When Cr2GaC in No. 12 is calculated with PBEsol+SOC, the density of states within about 0.2 eV of the Fermi level is 0.838 states/eV per atom, the largest spin moment on one atom is 0.952 μB and the largest orbital moment on one atom, in size is 0.006 μB. When MnCo in No. 65 is calculated with PBEsol (remark: not the ground state; doubtful), the density of states within about 0.2 eV of the Fermi level is 1.029 states/eV per atom, the spin polarisation near the Fermi level is 1.56 % and the largest spin moment on one atom is 1.973 μB. When Ti4WRu3 in I4/mmm is calculated with WC, the density of states within about 0.2 eV of the Fermi level is 0.755 states/eV per atom. We ran MVS on ZnAlB4 in No. 71 and found that its density of states within about 0.2 eV of the Fermi level is 0.119 states/eV per atom. We ran WC on Hf2W3CN4 in P3m1 and found that its density of states within about 0.2 eV of the Fermi level is 0.355 states/eV per atom. We ran N12 on Sc4SbTe4 in No. 12 (-1% uniaxial strain parallel to [001]) and found that its density of states within about 0.2 eV of the Fermi level is 0.323 states/eV per atom, its energy relative to the unstrained cell is 0.547 meV/atom and its uniaxial stress, positive in tension is -0.604 GPa. We ran PBEsol on Cu3Sn4 in No. 12 (strained +1.12% in shear between [100] and [010]) and found that its density of states within about 0.2 eV of the Fermi level is 0.349 states/eV per atom, its energy relative to the unstrained cell is 0.282 meV/atom and its shear stress is 0.399 GPa. When Ca3MgO in Pm-3m is calculated with LDA, the density of states within about 0.2 eV of the Fermi level is 0.641 states/eV per atom.